Simulation summary

Crystal & Symmetry & Theory & Result \\
\hline
CsAg2CrCl8 & P-1 & r2SCAN+U+rVV10 & mean net atomic charge of Cs from Bader analysis 0.89 e; mean net atomic charge of Ag from Bader analysis 0.84 e; mean net atomic charge of Cr from Bader analysis 1.66 e; mean net atomic charge of Cl from Bader analysis -0.53 e \\
Sc6Rh5Cu & Immm & r²SCAN & mean net atomic charge of Sc from Bader analysis 1.56 e; mean net atomic charge of Rh from Bader analysis -1.67 e; mean net atomic charge of Cu from Bader analysis -1.02 e \\